1. LiScBaSSe2 in Cmcm, no. 63, ε_biax = +2% in the (100) plane: r2SCAN a-axis length 4.047 angstrom, unit cell dimension b 14.04 angstrom, unit-cell parameter c 10.22 angstrom, ρ 4.337 g/cm^3, mean distance to the closest neighbouring atom 2.596 angstrom, min. S–1NN distance 2.363 angstrom